| formula | space group | system | functional | remark | result |
|---|---|---|---|---|---|
| zincblende indium(III) phosphide | F-43m, cubic | P_In–Si_In center, charge +1, Cs symmetry, local vibrational mode: the 4th highest of 10 found about its light atoms | r2SCAN | the defect has a further local mode, which wasn't calculated; further local modes may be missing | harmonic wavenumber 378 cm-1 |
| C-doped SrTiO3 perovskite (1 C replacing Ti per 4 f.u.) | - | stress-free, space group P1, pseudocubic axes a ≤ b ≤ c, single domain at 0 K and fixed strain | PBEsol | the same calculation in r2SCAN+rVV10 missed its lab check; the cell is polar, so this may be a frozen ferroelectric's response; omits the quantum motion that keeps real SrTiO3 non-polar | permittivity between fields of ±1 MV/cm (along c) 79.1; polarization induced by 1 MV/cm (along c, in the stiffer sense) 6.70 μC/cm²; energy density stored at 1 MV/cm (along c, in the stiffer sense) 2.94 J/cm³; polarization induced by 1 MV/cm (along c, in the softer sense) 7.13 μC/cm²; energy density stored at 1 MV/cm (along c, in the softer sense) 3.23 J/cm³ |
| ordered Ga0.125Al0.875N | Cm, monoclinic | Ta_Ga, ordered alloy, at the chemical-potential limit that minimizes the defect formation energy, μ_Ta = -1.4 eV and μ_Ga = 0 eV referenced to the elements | r²SCAN with HSE06 band edges | an unsure finite-size correction; not checked against measurements | formation energy with Fermi level at valence band top (charge -3) 20.61 eV |
| the third transition state in the aqueous cleavage of the Si-F bond of Si(OH)3-F by water (helped by H3PO4) | - | 3 further explicit waters, etchant at 1 mol/L, associative path; at this point: Si-F breaks and H transfer | ωB97M-V/SMD//B3LYP-D4 | - | Si-F Wiberg bond order (bond to the leaving group) 0.22; intrinsic atomic orbital charge on the central Si 1.92 e; intrinsic atomic orbital charge on the leaving F -0.65 e |
| reaction MoCl5(g) + 5/6 (CH3)2NNH2(g) → Mo(s) + 5/3 HCN(g) + 5 HCl(g) | - | - | r²SCAN+rVV10//rev-vdW-DF2 | this method missed its lab check, putting depositions too far uphill | electronic reaction energy 3.62 eV; reaction free energy with each gas at 1 bar (200 °C) -0.21 eV; reaction free energy with each gas at 1 bar (300 °C) -0.88 eV; reaction free energy with each gas at 1 bar (400 °C) -1.55 eV |
| otherwise H-covered Si (001)-2×1 surface with −3.0% in-plane lattice strain | - | reaction Cl* + H* → HCl(g) (recombinative desorption) at the two atoms of one dimer (Si-Cl and Si-H), in-plane supercell area 2.22 nm² | transition-state theory on HSE06-D3(BJ)//r²SCAN+rVV10 | r2SCAN+rVV10 missed its lab check on barriers; the products lie above the transition state; the saddle may be that of another motion | log10 of the rate constant of crossing the barrier in s⁻¹ (400 °C) -5.5; log10 of the rate constant of crossing the barrier in s⁻¹ (600 °C) -0.8; log10 of the rate constant of crossing the barrier in s⁻¹ (800 °C) 2.1; log10 of the rate constant of crossing the barrier in s⁻¹ (1000 °C) 4.1 |
| I atom elimination from CClBrI upon gas-phase electron capture to leave the CClBr⁻ anion | - | - | PBE0-D3(BJ)//ωB97X-D3(BJ) | not checked against measurements | thermochemical threshold energy at 0 K 0.05 eV |
| amorphous indium gallium zinc oxide with an atomic ratio of In:Ga:Zn = 1:1:2 | - | O atom (bonded to 2 In and 2 Zn; 3.86 Å from the defect) at interstitial H (charge -1; as H on metal; nearest metals Zn at 1.7 Å, In at 1.9 Å, Zn at 3.2 Å, Ga at 3.3 Å and Ga at 3.3 Å) | r2SCAN | such values missed their lab check; a learned potential made the glass; usually not the lowest form at this charge | quadrupole coupling C_Q of ¹⁷O 3.12 MHz; field-gradient asymmetry η 0.08 |
| monoclinic gallium(III) oxide | - | W_Ga, Ga site type: 6 × O at mean 2.00 Å, spin polarization 1 μB at q = +2 and 2 μB at q = +1 | HSE06 | the carrier changes its orbital on the way; the host also self-traps holes; from an extrapolated curve; such barriers missed their lab check, and real ones can be far lower | classical capture barrier from the configuration-coordinate curves (hole capture at charge +1) 1.05 eV |
| process SnO(OH)(g) + e⁻ → Sn(OH)(g) + O⁺(g) + 2e⁻ | - | - | PBE0-D3(BJ)//ωB97X-D3(BJ) | not checked against measurements | thermochemical threshold energy at 0 K 17.33 eV |
| interstitial hydrogen in amorphous gallium zinc oxide (Ga:Zn = 1:1) | - | realization no. 7 of the 162-atom cell | HSE06 (relaxed in HSE06) | a learned potential made the glass; the activation energy is too high, to judge by measurements | long-range migration barrier from the deepest site (charge +1) 1.30 eV |
| amorphous oxide of In and Ga in the atomic ratio 1:1 | - | In atom (bonded to 6 O; 3.87 Å from the defect) at an O vacancy (charge +2; the missing O was bonded to 2 In and 1 Ga; nearest metals Ga at 2.5 Å, In at 2.5 Å, In at 2.6 Å, Ga at 2.7 Å and In at 3.4 Å) | LAK on r²SCAN geometries | such values missed their lab check, which had only other elements; a learned potential made the glass | quadrupole coupling C_Q of ¹¹⁵In 93 MHz |
| an interstitial O2 molecule in amorphous In-Ga oxide (In:Ga = 3:1) | - | charge 0, as a triplet O2 molecule, with O bonded to no metal, and O bonded to no metal | r2SCAN | a learned potential made the glass | O-O bond length 1.210 Å; highest harmonic wavenumber of the defect's atoms, with the host held 1532 cm-1; mean Bader charge of that O -0.07 e |
| amorphous InGaZnO4 | - | O atom (bonded to 1 In, 1 Ga and 2 Zn; 2.58 Å from the defect) at an O vacancy holding one H (charge -1; as H on metal; the missing O was bonded to 1 In, 1 Ga and 2 Zn; nearest metals Ga at 2.0 Å, In at 2.1 Å, Zn at 2.3 Å, Zn at 2.4 Å and In at 3.6 Å) | r2SCAN | not checked against measurements; a learned potential made the glass; it may ionize in a larger cell; metals trap two of the electrons, and in HSE06 such forms are almost never as stable as charge +1; without the cell's charged background, about 0.2 eV higher per unit of positive charge; with the core hole its sign may differ | initial-state O 1s binding-energy shift (relative to its element's mean in the defect-free film) 0.45 eV; initial-state O 1s binding-energy shift (relative to the same atom without the defect) 0.10 eV |
| amorphous oxide of Ga and Zn in the atomic ratio 1:2 | - | Zn atom (neighbours O at 1.85, 1.87 and 2.05 Å; H at 1.81 Å; nearest metal Zn at 2.91 Å; 1.81 Å from the defect) at interstitial H (charge 0; as H on metal; nearest metals Zn at 1.8 Å, Zn at 1.8 Å, Zn at 2.0 Å, Zn at 2.6 Å and Ga at 2.8 Å) | HSE06 on r²SCAN geometries | a learned potential made the glass; the structure isn't a minimum in HSE06; this form is never the stable one in HSE06 | net s spin on the atom (in its PAW sphere) -0.008 electrons; net p spin on the atom (in its PAW sphere) 0.015 electrons; net d spin on the atom (in its PAW sphere) 0.039 electrons |
| (111)-oriented SrTiO3/CaTiO3 perovskite superlattice | - | 1:1 cation layers per repeat, no external stress | HSE06 on r²SCAN+rVV10 geometries | not checked against measurements | energy relative to 0.5 perovskite SrTiO3 + 0.5 perovskite CaTiO3 65.8 meV per formula unit |
| amorphous In-Ga-Zn oxide (In:Ga:Zn = 3:1:2) | - | O atom (bonded to 1 In, 1 Ga and 1 Zn; 3.19 Å from the defect) at an O vacancy holding one H (charge +1; as H on metal; the missing O was bonded to 3 In and 1 Ga; nearest metals In at 2.0 Å, In at 2.2 Å, In at 2.3 Å, Ga at 2.8 Å and Zn at 3.2 Å) | r2SCAN | not checked against measurements; a learned potential made the glass; without the cell's charged background, about 0.2 eV higher per unit of positive charge; with the core hole its sign may differ | initial-state O 1s binding-energy shift (relative to its element's mean in the defect-free film) -0.36 eV; initial-state O 1s binding-energy shift (relative to the same atom without the defect) 0.13 eV |
| rearrangement of adsorbed Ta(NH3)Cl2 to adsorbed Ta(HCl)(NH2)Cl on the N-terminated (10-11) surface of ε-TaN | - | - | r²SCAN+rVV10//rev-vdW-DF2 | the same calculation in rev-vdW-DF2 missed its lab check; further bonds break past the saddle | activation barrier from the adsorbed reactant 2.02 eV |
| gaseous As(CF3)⁺ | - | doublet, rearranged, cation of: (trifluoromethyl)arsenic | ωB97X-D3(BJ) | - | zero-point energy 0.355 eV; lowest harmonic wavenumber 111 cm-1; highest harmonic wavenumber 1481 cm-1 |
| one iron atom on free-standing graphene with a six-atom hole (one ring) whose 6 rim atoms are replaced by nitrogen | - | at the relaxed adatom position | r²SCAN+rVV10 | the spin state depends on the k-mesh | Hirshfeld moment of Fe 3.46 μB; net spin moment 3.03 μB |
| the gas-phase dissociation AlCl2(OSiH3) → AlCl2 + SiH3O | - | - | B2GP-PLYP-D3(BJ)//ωB97X-D3(BJ) | not checked against measurements | bond dissociation energy at 0 K 5.75 eV |
| hydroxylated m-ZrO2(-111) with 4.5 × 10¹⁴ bridging OH/cm² | - | reaction O-[C3H9Si]* + Hf(NMe2)4 → O-Hf(NMe2)3* + [C3H9Si]NMe2 (Hf(NMe2)4 = tetrakis(dimethylamido)hafnium) at a full inhibitor layer of (dimethylamino)trimethylsilane (bound by SiMe3(NMe2) + H* → SiC3H9* + C2H7N; 3.0 per nm²), in-plane cell area 1.33 nm² | r²SCAN+rVV10 | not checked against measurements; from a constrained structure, not a true saddle | transition-state energy (relative to the separated reactants) 3.45 eV; activation barrier (from the adsorbed state) 4.14 eV |
| TiO2 in the rutile structure with Er on 2 of the Ti sites and 1 O site left vacant in 12 formula units | - | lowest-energy configuration found, zero stress, space group Pm, axes of the ideal rutile cell with a ≤ b | PBEsol | not checked against measurements; the rutile cell can't hold a distortion that may lower it; functionals disagree on whether it's polar; the cell is polar, so this may be a frozen ferroelectric's response; its symmetry isn't settled; undoped rutile TiO2 comes out much too soft; includes local shifts around the defects | ionic polarization from formal charges 8.8 μC/cm² |
| ordered Hf0.5Zr0.5O2 | Pc, monoclinic | N_i, polar orthorhombic phase, Hf and Zr in alternate (001) planes, charge 0, spin 1/2, about C1 symmetry, nucleus: O with 2 Zr at 2.01 to 2.22 Å and 1 Hf at 2.14 Å, 2.53 Å from the atom with the most spin | PBEsol on HSE06 geometries | the sign means little, as η is near 1 | quadrupole coupling eQVzz/h of ¹⁷O 1.28 MHz |
| amorphous In-Zn oxide (In:Zn = 5:1) | - | H atom (neighbours Zn at 1.71 Å (which has 3 O), In at 1.79 Å (3 O); nearest O at 2.80 and 3.07 Å) at an O vacancy holding one H (charge +1; as H on metal; the missing O was bonded to 1 In and 2 Zn; nearest metals In at 1.8 Å, Zn at 2.1 Å, Zn at 2.7 Å, In at 3.6 Å and In at 3.6 Å) | HSE06 on r²SCAN geometries | such values missed their lab check, which had only other elements; a learned potential made the glass | quadrupole coupling C_Q of ²H 0.081 MHz; field-gradient asymmetry η 0.14 |
| gas-phase dissociation SnEt3 → SnEt2 + C2H5 | - | - | r²SCAN-D4//ωB97X-D3(BJ) | not checked against measurements | bond dissociation energy at 0 K 1.45 eV |
| initial complex formed between TiBr4 and H2O2 in the gas phase before protolytic cleavage to Ti(OOH)Br3 and HBr | - | spin singlet | PBE0-D3(BJ)//ωB97X-D3(BJ) | not checked against measurements | enthalpy at 298 K relative to the separated reactants -31.1 kJ/mol |
| gas-phase dissociative electron attachment e⁻ + InMe2(GeH3) → InMe2 + GeH3⁻ | - | - | PBE0-D3(BJ)//ωB97X-D3(BJ) | not checked against measurements | thermochemical threshold energy at 0 K 1.00 eV |
| transition state of the gas-phase reaction Hf(CH3)2Cp2 + SiH3NHSiH3 → Hf(N(SiH3)2)(CH3)2Cp + CpH | - | singlet path; second reactant: a molecular model of an imide bridge; surface modeled: silicon nitride | ωB97X-D3(BJ) | - | H-C distance (forming bond) 1.34 Å; H-C Mayer bond order (forming bond) 0.56 |
| B-doped wurtzite AlN with B on 16.7% of cation sites | - | ε = 0% (biaxial), (0001) film, Al40B8N48 SQS supercell, collective wurtzite-to-wurtzite inversion via the layered-hexagonal geometry | r2SCAN | the same calculation in r2SCAN+rVV10 missed its lab check; real films switch at far lower fields | intrinsic coercive field from the path's steepest slope (forward) 37.8 MV/cm; intrinsic coercive field from the path's steepest slope (backward) 36.9 MV/cm |
| N at the Ru(0001)/β-Si3N4(0001) coincidence interface | - | one solute per 1.58 nm² of interface, lattice-matched at 25:3 surface cells with a 30° twist, mismatch strain of 2.6% and 2.6% taken up by Si3N4 | RPBE | the same calculation in r2SCAN missed its lab check; an idealized interface, with no sites tried inside the Si3N4; includes a transfer of charge that parted faces wouldn't have | Rice-Wang change in the work of separation per solute atom (negative if embrittling) (solute on the Si3N4 fracture surface) 1.47 eV |
| Al(N(CH3)2)(Me-amd) adsorbed on Al/Rh-terminated RhAl(110) | - | Me-amd: N,N'-dimethylacetamidinate | rev-vdW-DF2 | - | net Bader charge on the adsorbate 0.46 e; work function change on adsorption (one adsorbate per 1.77 nm²) -0.99 eV; highest harmonic wavenumber of the adsorbate 3053 cm-1 |